Simulation summary

formula	symmetry	case	theory	remark	result
m-HfO2	-	Co substituting for Hf	DD-RSH-CAM	this method missed its lab check on levels	FWHM at room temperature of the luminescence from electron capture by a centre of charge -1 0.75 eV
rutile GeO2	-	Zr substituting for Ge	DD-RSH-CAM	-	FWHM at room temperature of the luminescence from electron capture by a centre of charge +1 0.79 eV
MgZn7Se8	F-43m	Ti substituting for Mg, alloy with ordered site occupancies	DD-RSH-CAM	this method missed its lab check on levels	emission bandwidth at room temperature for hole capture by a center of charge 0 0.36 eV
HfZrO4	P-1	W interstitial, alloy with ordered site occupancies	DD-RSH-CAM	a lower state may be missing; this method missed its lab check on levels	FWHM at room temperature of the luminescence from electron capture by a centre of charge +4 0.65 eV
4H-SiC	-	Cd substituting for C, lattice site of multiplicity 2 and Wyckoff letter b, bonded to 4 Si, bond lengths averaging 1.88 Å	HSE	-	FWHM at room temperature of the luminescence from electron capture by a centre of charge +2 0.34 eV
cubic InP	F-43m	Re substituting for In	HSE	-	FWHM at room temperature of the luminescence from electron capture by a centre of charge +1 0.20 eV
α-Al2O3	R-3c	Si on O's site	DD-RSH-CAM	-	emission bandwidth at room temperature for hole capture by a center of charge +3 0.88 eV
cubic diamond (C)	-	Bi on a lattice site	DD-RSH-CAM	not converged with the cell's size; this method missed its lab check on levels	emission bandwidth at room temperature for hole capture by a center of charge 0 0.48 eV
cubic perovskite SrTiO3	-	Cu substituting for Sr	DD-RSH-CAM	this method missed its lab check on levels	FWHM at room temperature of the luminescence from electron capture by a centre of charge +1 0.85 eV
InAl7N8	Cm	W substituting for Al, ordered compound, not a random alloy, Wyckoff site 4b, 4 × N at d_avg = 1.90 Å	HSE	-	FWHM at room temperature of the luminescence from electron capture by a centre of charge +2 0.66 eV
zincblende GaP	F-43m	Si substituting for Ga	DD-RSH-CAM	not converged with the cell's size; this method missed its lab check on levels	emission bandwidth at room temperature for hole capture by a center of charge 0 0.24 eV
alpha-quartz SiO2	P3_221	Sc substituting for Si	HSE	not checked against measurements	FWHM at room temperature of the luminescence from electron capture by a centre of charge 0 0.85 eV
YAl3N4	Cm	Ti on Y's site, an ordered alloy	DD-RSH-CAM	this method missed its lab check on levels	emission bandwidth at room temperature for hole capture by a center of charge 0 0.69 eV
ZnTe	F-43m	Mo interstitial	DD-RSH-CAM	a lower state may be missing; this method missed its lab check on levels	FWHM at room temperature of the luminescence from electron capture by a centre of charge +2 0.30 eV
sellaite (MgF2)	-	Li substituting for Mg	DD-RSH-CAM	a lower state may be missing; this method missed its lab check on levels	FWHM at room temperature of the luminescence from electron capture by a centre of charge 0 0.98 eV
alpha-Ga2O3	R-3c	interstitial Cr	DD-RSH-CAM	a lower state may be missing; this method missed its lab check on levels	emission bandwidth at room temperature for hole capture by a center of charge +2 0.78 eV
anatase TiO2	-	Cu interstitial	DD-RSH-CAM	a lower state may be missing; this method missed its lab check on levels	FWHM at room temperature of the luminescence from electron capture by a centre of charge +3 0.83 eV
m-ZrO2	-	Ti interstitial	HSE	a lower state may be missing; this method missed its lab check on levels	FWHM at room temperature of the luminescence from electron capture by a centre of charge +4 0.73 eV
zincblende GaSb	F-43m	Ta interstitial	HSE	an unsure finite-size correction; a lower state may be missing; this method missed its lab check on levels	emission bandwidth at room temperature for hole capture by a center of charge +1 0.24 eV
ScAl7N8	Cm	Re substituting for Sc, alloy with ordered site occupancies	DD-RSH-CAM	-	emission bandwidth at room temperature for hole capture by a center of charge +1 0.60 eV
hexagonal La2O3	P-3m1	Ag interstitial	HSE	a lower state may be missing; this method missed its lab check on levels	FWHM at room temperature of the luminescence from electron capture by a centre of charge +2 0.64 eV
B4 ZnO	-	Ru interstitial	HSE	a lower state may be missing; this method missed its lab check on levels	FWHM at room temperature of the luminescence from electron capture by a centre of charge +3 0.59 eV
wurtzite BeO	P6_3mc	Li interstitial	DD-RSH-CAM	a lower state may be missing; this method missed its lab check on levels	emission bandwidth at room temperature for hole capture by a center of charge 0 1.31 eV
Si2ON2	Cmc2_1	Cu substituting for Si	DD-RSH-CAM	this method missed its lab check on levels	FWHM at room temperature of the luminescence from electron capture by a centre of charge -1 0.75 eV
2H-MoSe2	P63/mmc	interstitial N	DD-RSH-CAM	a lower state may be missing; this method missed its lab check on levels	FWHM at room temperature of the luminescence from electron capture by a centre of charge 0 0.21 eV
BN	F-43m	P substituting for N	DD-RSH-CAM	-	FWHM at room temperature of the luminescence from electron capture by a centre of charge +1 0.72 eV
2H-AlN	-	Ca substituting for Al	HSE	a lower state may be missing; not checked against measurements	FWHM at room temperature of the luminescence from electron capture by a centre of charge 0 0.59 eV
hexagonal MoTe2	-	Sn substituting for Te	HSE	-	emission bandwidth at room temperature for hole capture by a center of charge -1 0.31 eV
zinc-blende GeSi	F-43m	Cu on Ge's site	DD-RSH-CAM	this method missed its lab check on levels	emission bandwidth at room temperature for hole capture by a center of charge -2 0.19 eV
fluorite CaF2	-	As substituting for Ca	DD-RSH-CAM	a charge may not be stable	emission bandwidth at room temperature for hole capture by a center of charge 0 1.03 eV
cubic BP	-	Mo interstitial	HSE	a lower state may be missing; this method missed its lab check on levels	FWHM at room temperature of the luminescence from electron capture by a centre of charge +1 0.23 eV
GaAl7N8	Cm	Ni substituting for Al, ordered-alloy cell, site 2a, N coordination number 4, mean interatomic distance to these N atoms 1.90 Å	HSE	this method missed its lab check on levels	FWHM at room temperature of the luminescence from electron capture by a centre of charge 0 0.58 eV